Task: estimate the SevenNet-0 (machine-learned potential) result for NaVO2 (C2/m).
Answer: volume 11 Å³/atom